Calculated properties

Crystal & Case & Method & Remark & log10 of the reactive uptake coefficient at 300 °C, excluding site blocking by the layer \\
\hline
NH3(a) → NH2(a) + H(a) on the Mo(110) surface with a preadsorbed fluorine density of 10.7 atoms/nm² & supercell area of 1.12 nm² & harmonic transition-state theory on optB88-vdW//rev-vdW-DF2 & the same calculation in rev-vdW-DF2 missed its lab check on clean surfaces' barriers; the layer has a lower arrangement that the search missed; the barrier may be too high, as the path starts above the reactants' lowest state; any barrier to entering the layer is left out & -0.5 \\
conversion of surface-bound CO to surface C and surface O on ruthenium (0001) already carrying 5.9 CO per square nanometre & supercell area of 1.02 nm² & harmonic transition-state theory on rev-vdW-DF2 & this method missed its lab check on clean surfaces' barriers; any barrier to entering the layer is left out & -4.6 \\